Simulation summary

Task: estimate the RPBE//rev-vdW-DF2 result for SiH2Cl* on Mo(110) (remark: the same calculation in rev-vdW-DF2 missed its lab check; some starts fell apart, so it may be short-lived).
Answer: formation energy (against SiH4(g), HCl(g) and H2(g)) -2.33 eV

Task: estimate the DFT-r2SCAN result for oxygen interstitial in low-density a-InGaZnO4 with a density of 5.24 g cm⁻³ (at a site where it rests at charge 0 as a peroxide ion, with O bonded to In at 2.15 Å, In at 2.43 Å, and O bonded to In at 2.15 Å, In at 2.23 Å, Fermi level at the conduction band minimum, against ½O2) (remark: a learned potential made the glass; not checked against measurements, and a related check on crystals missed; one site in one model).
Answer: formation energy (charge 0) 0.68 eV

Task: estimate the RPBE//rev-vdW-DF2 result for cyclo[C(CH2)CCCCHCH]* on Ru(10-15) (remark: the same calculation in rev-vdW-DF2 missed its lab check).
Answer: formation energy (against CH4(g) and H2(g)) 9.04 eV

Q: What does r2SCAN+rVV10//rev-vdW-DF2 give for cyclo[SiSiSi]* on Rh(111) (remark: the same calculation in rev-vdW-DF2 missed its lab check; an adsorbate's atoms are at most weakly bonded to each other; the slab's lower magnetic state isn't used)?
A: The formation energy (against SiH4(g) and H2(g)) is -4.43 eV.